Simulation summary

Within r2SCAN+rVV10, triclinic F12P2Se3Tl2 (P1) is found to have a density of 4.64 g/cm³, an energy above competing phases of 31 meV/atom and a cohesive energy of 3.88 eV/atom.

rhombohedral Li2Sr5O5 (lithium strontium oxide) (R3m) was studied in DFT (r2SCAN), where its density equals 4.23 g/cm³, its energy above competing phases equals 102 meV/atom, its cohesive energy equals 4.57 eV/atom and its states at Fermi level equals 0.22 per eV per atom.

LuZn2In2 (I4/mmm) was studied in DFT (PBE), where its density equals 8.31 g/cm³, its energy above competing phases equals 113 meV/atom, its cohesive energy equals 2.37 eV/atom and its states at Fermi level equals 0.21 per eV per atom.

Within r2SCAN+rVV10, NaAsTe2 (Cc) is found to have a density of 4.70 g/cm³, an energy above competing phases of 28 meV/atom and a cohesive energy of 2.72 eV/atom.

Within DFT (r2SCAN), orthorhombic BCY (Pnnm) is found to have a density of 4.37 g/cm³, an energy above competing phases of 25 meV/atom and a states at Fermi level of 0.23 per eV per atom.

orthorhombic PbPdO2 (lead palladium oxide) (Imma) was studied in DFT (r2SCAN), where its density equals 9.43 g/cm³, its energy above competing phases equals -15 meV/atom and its cohesive energy equals 4.08 eV/atom.

Na6Ga19N18 (P3m1) was studied in DFT (r2SCAN), where its density equals 4.76 g/cm³, its energy above competing phases equals 44 meV/atom, its cohesive energy equals 3.92 eV/atom and its states at Fermi level equals 0.08 per eV per atom.

Within DFT (r2SCAN), Ca3Ga2P4 (C2/c) is found to have a density of 3.18 g/cm³, an energy above competing phases of -3 meV/atom and a cohesive energy of 3.88 eV/atom. When Ca3Ga2P4 (C2/c) is measured, the density is 3.174 g/cm³ (monoclinic, single crystal, 200 K, X-ray density).